KC<sub>2</sub> (P6<sub>3</sub>/mmc, #194) | r2SCAN+rVV10 | net magnetization 0.00 Bohr magnetons per atom
Ba<sub>2</sub>Mo<sub>3</sub>ReP<sub>4</sub> (P4<sub>2</sub>/mcm, #132) | PBE | mass per unit volume 6.93 g/cc | ΔE vs. competing phases 86 meV atom⁻¹ | cohesive energy (E<sub>coh</sub>) 5.08 eV per atom | density of states at the Fermi energy 0.75 per eV per atom
Ac<sub>3</sub>SbS<sub>3</sub> (R3c, #161) | HSE06 | computed bandgap 1.28 eV
AgInZrS<sub>4</sub> (Imma, #74) | PBEsol | volume 22.0 Å³/atom
defect chalcopyrite HgAl<sub>2</sub>Se<sub>4</sub>(100) surface | HSE06, with the vacuum from r2SCAN+rVV10 | ionisation energy (IE) of the most stable crystal face calculated with HSE06 7.16 eV | electron affinity χ calculated with HSE06 4.71 eV
surface of HO–Si(NH)–S–Si–SH dimer units strained to ε = +0.5% | PBE | strain and steric energy 1.35 eV per dimer
CaIrSi(110) surface (P2<sub>1</sub>3, #198) | r²SCAN | E<sub>surf</sub> 1.11 J m⁻²
HfO2: polar orthorhombic HfO2 with 1 Sr and 2 H added, and 1 Hf and 1 O removed, in charge state +1, structure 7ec470 | Our DFT code (PBEsol) | net change in energy since the start -0.73 eV
diamond (C) containing 10^19.6 B atoms/cm³ after growth at 1700 °C | VASP (PBEsol) | log10 of the free hole concentration p in cm⁻³ 18.59 | acceptor ionization energy 0.253 eV | log10 of the solid solubility limit in atoms/cm³ 20.32 | supersaturation (μ − μ<sub>sat</sub>) -0.651 eV
LuTeCl (C2/m, #12) | vdW-DF-cx | mass per unit volume 6.13 g/cc | ΔE vs. competing phases 85 meV atom⁻¹
GaSb–GaAs mixed crystal with 20% GaAs and Zn impurities at a density of 10^19.2 cm⁻³ (growth conditions: 680 °C, anion share 0.42) | Our DFT code (r2SCAN) (remark: an upper limit) | common logarithm of the compensating charge per cubic centimetre 12
SrPdF4 (I4/mcm) | r²SCAN | ΔE<sub>f</sub> -2.84 eV per atom
hafnium silicon selenide (P4/nmm, #129) | r2SCAN+rVV10 | mass per unit volume 8.74 g/cc | ΔE vs. competing phases -62 meV atom⁻¹ | cohesive energy (E<sub>coh</sub>) 5.86 eV per atom | density of states at the Fermi energy 0.08 per eV per atom; vs expt.: density = 8.65 g/cm³ (tetragonal, X-ray density)
YAl<sub>2</sub>Si<sub>2</sub> (P-3m1, #164) | r²SCAN | ΔE<sub>f</sub> -0.41 eV per atom
Ca4Cu2ZnSi3 (P21/m) | r²SCAN | volume 22.1 Å³/atom
ThTeS (P-62m) | r2SCAN+rVV10 | volume 26.1 Å³/atom